Calculated properties

Al3Sc (Pm-3m, cubic), L12 structure, in tension along [221], other stresses relaxed by r²SCAN → separation of the aluminum–scandium neighbours most extended by the load at 0% applied tensile strain 2.887 angstrom, separation of the aluminum–scandium neighbours most extended by the load at 1% applied tensile strain 2.912 angstrom, separation of the aluminum–scandium neighbours most extended by the load at 2.5% applied tensile strain 2.951 angstrom, separation of the aluminum–scandium neighbours most extended by the load at 5% applied tensile strain 3.016 angstrom, separation of the aluminum–scandium neighbours most extended by the load at 7.5% applied tensile strain 3.087 angstrom, separation of the aluminum–scandium neighbours most extended by the load at 10% applied tensile strain 3.168 angstrom